Calculated properties

r2SCAN+rVV10 predicts that NaCl-type GaN with 16.7% Ca and 16.7% Sn substitution on the cation sublattice (stress-free, one quasi-random Ga32Ca8Sn8N48 cell) has a mean Bader charge of Ga of 1.63 e, a mean Bader charge of Sn of 2.12 e, a mean Bader charge of Ca of 1.48 e and a mean Bader charge of N of -1.69 e.
r2SCAN+rVV10 predicts that NaCl-type GaN with 25% Mg and 8.33% W substitution on the cation sublattice (stress-free, one quasi-random Ga32Mg12W4N48 cell) has a mean Bader charge of Ga of 1.73 e, a mean Bader charge of Mg of 1.72 e, a mean Bader charge of W of 2.61 e and a mean Bader charge of N of -1.80 e.